Simulation summary

| Formula | Symmetry | System | Method | Remark | Result | lab value |
|---|---|---|---|---|---|---|
| magnesium orthosilicate | Cmc2_1 | +1.2% biaxial strain in the (001) plane | r2SCAN+D3(BJ) | - | direction-averaged optical dielectric constant 3.100; polarization-averaged long-wavelength refractive index 1.761 | unstrained Mg2SiO4 (forsterite): refractive index 1.67 (at 589 nm, single value for birefringent crystal) |
| In2Ga2SeS3 | Pm | - | HLE16 | doubtful | direction-averaged optical dielectric constant 5.553; polarization-averaged long-wavelength refractive index 2.357 | - |
| Tl2MgF4 | I4/mmm | - | EV93 | - | direction-averaged optical dielectric constant 3.229; polarization-averaged long-wavelength refractive index 1.797; extraordinary minus ordinary refractive index -0.049 | - |
| Pb2CdS3 | Immm | - | r2SCAN | - | direction-averaged optical dielectric constant 11.53; polarization-averaged long-wavelength refractive index 3.396 | - |
| Y2Na2S2TeSe | Amm2 | - | PBEsol | doubtful | direction-averaged optical dielectric constant 7.210; polarization-averaged long-wavelength refractive index 2.685 | - |
| Cs5CuO2Te | P4/mmm | at 1 GPa | r2SCAN+D3(BJ)-ATM | doubtful | direction-averaged optical dielectric constant 3.604; polarization-averaged long-wavelength refractive index 1.899 | - |
| CuAgBi2O4 | C2/m | - | PBEsol | doubtful | direction-averaged optical dielectric constant 6.940; polarization-averaged long-wavelength refractive index 2.634 | - |
| CuMg2AlS4 | I-42m | - | r2SCAN | - | direction-averaged optical dielectric constant 4.741; polarization-averaged long-wavelength refractive index 2.177; extraordinary minus ordinary refractive index -0.069 | - |
| In2AlGaP3As | Cm | -0.5% biaxial strain in the (010) plane | PBEsol | doubtful | direction-averaged optical dielectric constant 10.85; polarization-averaged long-wavelength refractive index 3.295 | - |
| LiAgMoO4 | I-4 | - | PBEsol+U | - | direction-averaged optical dielectric constant 3.507; polarization-averaged long-wavelength refractive index 1.873; extraordinary minus ordinary refractive index 0.122 | - |
| CuAl3P2Se2 | P-4m2 | +1% biaxial strain in the (001) plane | PBEsol | doubtful | direction-averaged optical dielectric constant 8.336; polarization-averaged long-wavelength refractive index 2.887 | - |
| MgBeSi2As4 | I-4 | - | PBEsol | doubtful | direction-averaged optical dielectric constant 11.05; polarization-averaged long-wavelength refractive index 3.325 | - |